DFT results

HSE06 predicts that a near-interface As dangling-bond trap with Al, Ga and In back bonds (one of each) for Al₂O₃ on As-terminated In₀.₅Ga₀.₅As(001) (1.1 Å into the In0.5Ga0.5As from interface 1, the upper As-terminated (001) face of In0.5Ga0.5As against Al2O3, total charge 0, reaction: among the atoms of As-H + HF, a step that breaks As-H, Al-O and F-H and forms As-As, O-Al, O-Al, Al-O, Al-O and H-H) (remark: one path at one site in one model; an end point may not be fully relaxed; may include a change elsewhere in the stack; not checked against measurements) has a relative energy of the initial configuration (zero: neutral passivated defect alone + gaseous HF) of 0.43 eV and a ΔE of the final state (reference: passivated site alone at q = 0 and free HF) of -0.98 eV. HSE06 gives a Ge dangling bond (backed by three Ge) near the interface of GeO2 on Ge(001) (1.5 Å into the Ge from interface 2, total charge 0, reaction: Ge-H + HF → Ge-F + H2) (remark: one path at one site in one model; the reactants have a lower arrangement; not checked against measurements) a relative energy of the initial configuration (zero: neutral passivated defect alone + gaseous HF) of 0.10 eV.